According to r²SCAN+D3(BJ), La2Te2S (R-3m, no. 166) has an E_f of -1.90 eV atom⁻¹.

At the hybrid DFT (HSE06) level, InAl3Ru2Ag (Amm2, no. 38) shows an E_f of -0.30 eV atom⁻¹.

According to DFT (r2SCAN), NiCo3Mn4 (Amm2, no. 38) (remark: doubtful: a missing or small moment may come from starting with too little spin, or none) has an E_f of 0.39 eV atom⁻¹.

According to TM, CoSiPt4 (Cmmm, no. 65) has an E_f of -0.38 eV atom⁻¹.